GaN(0001), with OH on three in four of the top Ga atoms and H2O on the rest, after adsorbing 1.9 HCl per nm², 1.05 nm² cell; r2SCAN+rVV10 (remark: a rebuilt layer, which a real surface needn't reach; the polar slab has an unscreened field; the starting surface has a lower form); number of cleaved back bonds in the supercell 8
F-substituted OH/Si(111) (one OH atop each outermost Si, 5.2 OH per nm² replaced), 1.15 nm² cell; r2SCAN+rVV10; number of cleaved back bonds in the supercell 0
HCl-covered Ge(110):H (one H atop each top-layer Ge atom, 1.5 adsorbed HCl per nm²), 1.36 nm² cell; r2SCAN+rVV10 (remark: a rebuilt layer, which a real surface needn't reach); number of cleaved back bonds in the supercell 2